Computed values

compound, space group, case, theory, remark, result
monoclinic HfO2, P21/c, "Sn on Hf's site next to W on Hf's site, charge +2, atom: W with 7 O at 1.87 to 2.23 Å, part of the defect", PBEsol ΔSCF on r²SCAN geometries, "such values missed their lab check, which had only other elements", W 4f core-level binding energy shift relative to substitutional W on the Hf site in charge state +2 -0.11 eV
2H-tungsten diselenide, -, "Ta(W)-O(Se) pair, 2H polytype, at the measured lattice, charge -1, atom: W with 1 O at 2.07 Å and 5 Se at 2.52 to 2.54 Å, 2.1 Å from the defect", PBEsol ΔSCF on r²SCAN geometries, "such values missed their lab check, which had only other elements", ΔBE(W 4f) vs. defect-free bulk -0.17 eV
a-HfO2/1L-WSe2 heterostructure, -, W atom (bonded to 1 H at 1.86 Å and 5 Se at 2.50 to 2.53 Å; bonded to the added H; 3.1 Å into the monolayer WSe2 from the other interface) at a Se vacancy with added 2 H (charge -1; spin moment 1 μB; 2.0 Å into the monolayer WSe2 from the interface) in a stack, r²SCAN ΔSCF on HSE06+D3(BJ) geometries, atoms' shifts narrowly missed their lab check; one small model of the interface; the mean of any spin-split line, W 4f core-level binding-energy shift relative to the mean line inside the defect-free monolayer WSe2 -0.50 eV